Simulation summary

Q: What does DFT-r2SCAN give for the (301) surface plane of Li₈Cd [#139]?
A: The vacuum work function is 3.37 eV.

Task: estimate the DFT-r2SCAN result for the (010) surface of LiIrO3 [Pmma].
Answer: vacuum work function 5.16 eV